Relaxed structures from a DFT study of O on N's site next to S on N's site in BN (F-43m)

They can include metastable forms, forms that only their symmetry keeps from distorting, and reference structures, such as a clean host or a free molecule. Many lattices were held, and may come from another functional. Learned potentials proposed many of the starting structures, and made any amorphous part.

A supercell with the defect (48 B, 46 N, 1 O and 1 S atoms), relaxed in r2SCAN:
96
Lattice="7.2196 -3.6098 3.6098 7.2196 -1.8049 -5.4147 0 9.0245 -1.8049" pbc="T T T"
N 6.338 6.364 -6.34
B 7.291 -1.766 -5.373
B 7.207 1.814 -5.419
B 8.982 3.612 -5.417
B 7.19 5.42 -5.437
B 5.414 7.209 -5.436
N 8.153 -0.893 -4.485
N 6.318 0.901 -4.509
N 9.879 0.862 -4.502
N 8.105 2.706 -4.511
N 6.308 4.516 -4.522
N 9.874 4.518 -4.48
N 4.518 6.309 -4.519
N 8.113 6.318 -4.523
O 11.378 2.565 -4.367
B 9.021 -1.793 -3.588
B 7.219 0.003 -3.605
B 10.835 0.008 -3.561
B 5.41 1.802 -3.607
B 8.997 1.791 -3.596
B 7.207 3.615 -3.619
B 10.726 3.587 -3.556
B 5.416 5.414 -3.634
B 8.996 5.418 -3.6
B 3.624 7.206 -3.621
B 10.732 -3.519 -3.48
N 11.735 -2.685 -2.675
N 6.314 -0.897 -2.718
N 9.914 -0.925 -2.688
N 13.528 -0.893 -2.711
N 4.513 0.901 -2.706
N 8.112 0.895 -2.7
N 2.705 2.701 -2.701
N 6.318 2.703 -2.707
N 9.877 2.697 -2.667
N 4.515 4.479 -2.73
N 8.134 4.512 -2.721
N 11.727 4.485 -2.736
N 2.704 6.299 -2.717
N 6.353 6.326 -2.741
N 11.658 0.835 -2.639
B 3.512 5.285 -1.895
B 12.654 -3.611 -1.802
B 7.231 -1.797 -1.831
B 10.827 -1.793 -1.775
B 5.417 0.013 -1.818
B 9.025 -0.009 -1.796
B 12.588 0.02 -1.823
B 3.608 1.81 -1.798
B 7.219 1.8 -1.808
B 10.835 1.757 -1.812
B 1.776 3.599 -1.809
B 5.435 3.607 -1.804
B 9.021 3.594 -1.795
B 7.272 5.417 -1.842
B 1.813 7.215 -1.8
N 6.458 4.481 -0.978
N 9.925 -2.714 -0.897
N 4.528 -0.894 -0.91
N 8.123 -0.901 -0.905
N 11.732 -0.926 -0.879
N 2.721 0.902 -0.894
N 6.314 0.913 -0.908
N 9.914 0.883 -0.88
N 0.913 2.72 -0.902
N 4.508 2.736 -0.875
N 8.153 2.681 -0.911
N 2.654 4.478 -0.907
N 9.941 4.504 -0.902
N 0.89 6.323 -0.908
S 4.585 6.207 -0.794
B 5.535 -1.718 -0.086
B 10.827 -3.616 -0.004
B 9.031 -1.805 0.001
B 3.623 0.012 0.014
B 7.231 0.026 -0.008
B 10.827 -0.03 -0.012
B 1.801 1.796 0.016
B 5.415 1.826 0.011
B 9.021 1.784 -0.011
B 3.507 3.557 0.024
B 7.29 3.569 -0.038
B 5.887 5.204 0.208
N 8.15 -2.701 0.896
N 2.704 -0.893 0.92
N 6.353 -0.869 0.893
N 4.518 0.909 0.911
N 8.113 0.912 0.901
N 6.338 2.728 0.856
N 8.171 4.51 0.904
B 5.658 4.025 1.388
B 9.051 -3.611 1.806
B 7.27 -1.769 1.803
B 5.416 0.025 1.806
B 7.19 1.827 1.8
N 6.456 -2.635 2.738

A supercell with the defect (48 B, 46 N, 1 O and 1 S atoms), relaxed in HSE06:
96
Lattice="7.2196 -3.6098 3.6098 7.2196 -1.8049 -5.4147 0 9.0245 -1.8049" pbc="T T T"
N 6.337 6.365 -6.342
B 7.29 -1.767 -5.375
B 7.208 1.814 -5.419
B 8.983 3.611 -5.416
B 7.19 5.42 -5.438
B 5.414 7.21 -5.435
N 8.152 -0.894 -4.485
N 6.318 0.901 -4.508
N 9.878 0.861 -4.501
N 8.106 2.706 -4.511
N 6.308 4.515 -4.522
N 9.875 4.516 -4.48
N 4.517 6.309 -4.519
N 8.112 6.318 -4.524
O 11.38 2.56 -4.362
B 9.021 -1.794 -3.589
B 7.22 0.002 -3.605
B 10.833 0.006 -3.561
B 5.411 1.801 -3.606
B 8.997 1.791 -3.595
B 7.208 3.615 -3.618
B 10.727 3.586 -3.555
B 5.417 5.414 -3.634
B 8.997 5.418 -3.6
B 3.623 7.206 -3.62
B 10.731 -3.518 -3.479
N 11.735 -2.686 -2.675
N 6.314 -0.898 -2.718
N 9.914 -0.926 -2.688
N 13.528 -0.893 -2.71
N 4.513 0.9 -2.706
N 8.112 0.895 -2.7
N 2.705 2.702 -2.701
N 6.318 2.703 -2.707
N 9.877 2.696 -2.666
N 4.515 4.479 -2.73
N 8.135 4.511 -2.721
N 11.727 4.486 -2.735
N 2.704 6.299 -2.717
N 6.354 6.326 -2.741
N 11.656 0.833 -2.637
B 3.511 5.284 -1.896
B 12.654 -3.612 -1.802
B 7.232 -1.797 -1.831
B 10.827 -1.793 -1.775
B 5.418 0.013 -1.818
B 9.025 -0.008 -1.796
B 12.588 0.017 -1.82
B 3.609 1.81 -1.797
B 7.22 1.801 -1.807
B 10.833 1.757 -1.81
B 1.776 3.599 -1.809
B 5.435 3.607 -1.804
B 9.021 3.595 -1.795
B 7.273 5.418 -1.843
B 1.812 7.215 -1.8
N 6.459 4.481 -0.979
N 9.925 -2.714 -0.897
N 4.528 -0.895 -0.91
N 8.123 -0.901 -0.904
N 11.732 -0.926 -0.879
N 2.721 0.902 -0.894
N 6.314 0.913 -0.908
N 9.914 0.883 -0.879
N 0.914 2.72 -0.901
N 4.508 2.735 -0.876
N 8.152 2.681 -0.911
N 2.655 4.478 -0.906
N 9.94 4.504 -0.902
N 0.89 6.323 -0.909
S 4.586 6.207 -0.793
B 5.536 -1.717 -0.088
B 10.828 -3.617 -0.004
B 9.032 -1.804 0
B 3.623 0.011 0.014
B 7.232 0.026 -0.008
B 10.827 -0.029 -0.011
B 1.801 1.795 0.015
B 5.414 1.825 0.01
B 9.021 1.784 -0.01
B 3.508 3.557 0.026
B 7.289 3.571 -0.037
B 5.891 5.208 0.203
N 8.151 -2.701 0.895
N 2.704 -0.893 0.92
N 6.354 -0.869 0.894
N 4.517 0.909 0.911
N 8.113 0.913 0.902
N 6.336 2.731 0.854
N 8.169 4.511 0.904
B 5.652 4.028 1.386
B 9.051 -3.611 1.806
B 7.271 -1.768 1.801
B 5.416 0.024 1.806
B 7.19 1.828 1.8
N 6.458 -2.634 2.738

A supercell with the defect (48 B, 46 N, 1 O and 1 S atoms), relaxed in PBEsol:
96
Lattice="7.2196 -3.6098 3.6098 7.2196 -1.8049 -5.4147 0 9.0245 -1.8049" pbc="T T T"
N 6.34 6.361 -6.333
B 7.287 -1.772 -5.375
B 7.208 1.813 -5.419
B 8.985 3.612 -5.416
B 7.193 5.42 -5.433
B 5.415 7.21 -5.432
N 8.152 -0.894 -4.486
N 6.319 0.901 -4.508
N 9.88 0.862 -4.502
N 8.107 2.706 -4.511
N 6.31 4.515 -4.521
N 9.874 4.519 -4.48
N 4.517 6.31 -4.519
N 8.114 6.319 -4.522
O 11.379 2.576 -4.377
B 9.022 -1.793 -3.59
B 7.221 0.002 -3.606
B 10.836 0.009 -3.568
B 5.413 1.802 -3.607
B 8.999 1.792 -3.596
B 7.209 3.614 -3.617
B 10.725 3.593 -3.557
B 5.417 5.414 -3.632
B 8.997 5.421 -3.599
B 3.622 7.207 -3.62
B 10.73 -3.518 -3.481
N 11.736 -2.685 -2.675
N 6.314 -0.897 -2.718
N 9.918 -0.922 -2.69
N 13.53 -0.894 -2.71
N 11.668 0.846 -2.65
N 4.513 0.902 -2.707
N 8.113 0.895 -2.7
N 2.706 2.702 -2.702
N 6.319 2.702 -2.707
N 9.879 2.697 -2.666
N 4.517 4.479 -2.731
N 8.134 4.511 -2.719
N 11.728 4.486 -2.735
N 2.704 6.301 -2.718
N 6.353 6.325 -2.741
B 3.511 5.285 -1.897
B 12.654 -3.612 -1.802
B 7.232 -1.796 -1.831
B 10.829 -1.791 -1.777
B 5.418 0.013 -1.818
B 9.027 -0.007 -1.798
B 12.594 0.019 -1.823
B 3.609 1.81 -1.798
B 7.221 1.802 -1.807
B 10.835 1.764 -1.813
B 1.776 3.598 -1.811
B 5.435 3.607 -1.803
B 9.02 3.597 -1.794
B 7.269 5.418 -1.841
B 1.813 7.215 -1.8
N 6.452 4.478 -0.976
N 9.926 -2.712 -0.897
N 4.526 -0.894 -0.911
N 8.124 -0.9 -0.905
N 11.735 -0.923 -0.882
N 2.72 0.903 -0.896
N 6.314 0.913 -0.908
N 9.918 0.884 -0.883
N 0.913 2.718 -0.901
N 4.508 2.736 -0.876
N 8.152 2.681 -0.911
N 2.654 4.479 -0.908
N 9.94 4.505 -0.903
N 0.891 6.322 -0.908
S 4.587 6.206 -0.792
B 5.534 -1.717 -0.087
B 10.829 -3.616 -0.004
B 9.031 -1.804 -0.001
B 3.622 0.011 0.013
B 7.232 0.026 -0.009
B 10.829 -0.028 -0.013
B 1.8 1.795 0.013
B 5.415 1.822 0.01
B 9.022 1.785 -0.011
B 3.507 3.559 0.019
B 7.285 3.571 -0.032
B 5.878 5.198 0.213
N 8.148 -2.702 0.896
N 2.704 -0.892 0.918
N 6.353 -0.869 0.895
N 4.518 0.909 0.91
N 8.115 0.912 0.901
N 6.34 2.722 0.859
N 8.168 4.51 0.904
B 5.654 4.001 1.412
B 9.05 -3.611 1.806
B 7.267 -1.771 1.801
B 5.417 0.023 1.806
B 7.193 1.823 1.801
N 6.451 -2.637 2.741

A supercell with the defect (48 B, 46 N, 1 O and 1 S atoms), relaxed in RPBE:
96
Lattice="7.2196 -3.6098 3.6098 7.2196 -1.8049 -5.4147 0 9.0245 -1.8049" pbc="T T T"
N 6.34 6.36 -6.332
B 7.286 -1.772 -5.375
B 7.208 1.813 -5.419
B 8.985 3.612 -5.416
B 7.193 5.419 -5.433
B 5.415 7.21 -5.432
N 8.152 -0.894 -4.486
N 6.318 0.901 -4.508
N 9.881 0.862 -4.502
N 8.107 2.706 -4.511
N 6.31 4.515 -4.521
N 9.874 4.519 -4.48
N 4.517 6.31 -4.519
N 8.114 6.319 -4.522
O 11.382 2.578 -4.379
B 9.022 -1.793 -3.59
B 7.22 0.002 -3.606
B 10.836 0.01 -3.566
B 5.412 1.802 -3.607
B 8.999 1.792 -3.597
B 7.209 3.614 -3.617
B 10.725 3.594 -3.556
B 5.417 5.414 -3.633
B 8.997 5.422 -3.6
B 3.622 7.207 -3.62
B 10.732 -3.519 -3.482
N 11.736 -2.685 -2.675
N 6.314 -0.897 -2.718
N 9.918 -0.922 -2.69
N 13.53 -0.894 -2.71
N 11.669 0.847 -2.651
N 4.513 0.901 -2.707
N 8.113 0.895 -2.7
N 2.706 2.702 -2.703
N 6.319 2.702 -2.707
N 9.879 2.697 -2.667
N 4.516 4.48 -2.731
N 8.134 4.511 -2.719
N 11.727 4.487 -2.735
N 2.704 6.302 -2.718
N 6.352 6.324 -2.741
B 3.512 5.287 -1.896
B 12.653 -3.612 -1.802
B 7.231 -1.796 -1.83
B 10.828 -1.791 -1.777
B 5.418 0.013 -1.818
B 9.026 -0.007 -1.798
B 12.593 0.02 -1.824
B 3.609 1.81 -1.798
B 7.22 1.801 -1.807
B 10.836 1.763 -1.813
B 1.776 3.598 -1.812
B 5.434 3.607 -1.804
B 9.02 3.597 -1.794
B 7.269 5.418 -1.841
B 1.813 7.215 -1.8
N 6.451 4.478 -0.978
N 9.926 -2.712 -0.897
N 4.525 -0.894 -0.911
N 8.124 -0.9 -0.905
N 11.734 -0.922 -0.883
N 2.72 0.902 -0.896
N 6.314 0.913 -0.908
N 9.917 0.884 -0.883
N 0.913 2.718 -0.901
N 4.508 2.735 -0.876
N 8.152 2.681 -0.911
N 2.654 4.479 -0.909
N 9.94 4.505 -0.903
N 0.891 6.322 -0.908
S 4.587 6.206 -0.792
B 5.532 -1.719 -0.086
B 10.828 -3.616 -0.004
B 9.031 -1.804 -0.001
B 3.622 0.011 0.013
B 7.232 0.026 -0.009
B 10.828 -0.028 -0.013
B 1.8 1.795 0.013
B 5.415 1.822 0.01
B 9.022 1.785 -0.011
B 3.506 3.558 0.018
B 7.285 3.571 -0.032
B 5.88 5.195 0.216
N 8.147 -2.702 0.896
N 2.704 -0.892 0.918
N 6.352 -0.87 0.895
N 4.517 0.909 0.91
N 8.114 0.912 0.901
N 6.339 2.72 0.86
N 8.168 4.51 0.904
B 5.66 4.005 1.408
B 9.049 -3.611 1.806
B 7.267 -1.771 1.801
B 5.417 0.023 1.806
B 7.193 1.823 1.801
N 6.45 -2.636 2.741
